Computed values

Task: estimate the HSE06 result for S_I (site 1 of 2) in a sheet of ZrI₂ (1 in 24).
Answer: calculated largest gap near EF 0.654 eV, calculated energy of the lowest unoccupied state relative to the highest occupied state 0.654 eV, total spin magnetic moment of the cell 1 Bohr magnetons and maximum site-projected spin moment 0.542 Bohr magnetons

Task: estimate the PBEsol result for Au₂RbPSe₄ (No. 23).
Answer: cell volume per atom 27.9 A^3/atom

Q: What does r2SCAN give for Zr₅HfC₄ (100) (No. 12) (13.9 Å film)?
A: The average distance from each atom to its closest neighbor is 2.260 Å, the distance between the top and bottom atomic planes of the slab is 11.61 Å and the shortest interatomic distance is 2.199 Å.

Task: estimate the r²SCAN+SOC result for Al₃CuRu₂ (101) (No. 123) (11.4 Å film) (remark: doubtful: it includes the strain energy of another functional's geometry).
Answer: surface energy 2.63 J/m2

Q: What does PBEsol give for Ni₂KSb₂P₂ (100) (No. 71) (6.3 Å film)?
A: The surface energy is 0.80 J/m2.

Q: What does HSE06 give for Al₆CuNiPt₂ (010) (No. 8) (4.1 Å film)?
A: The E_vac − EF is 4.70 eV.

Task: estimate the HSE12 result for a neutral Ga vacancy in Zr4AuGaN2 (P-6m2) (32-atom cell).
Answer: N(E) within ~0.4 eV of EF 0.363 states/eV per atom

Q: What does PBEsol give for H_O (5-fold site) in high-temperature hexagonal Al₂BaO₄ (1 in 24)?
A: The ΔE_sub is 6.19 eV.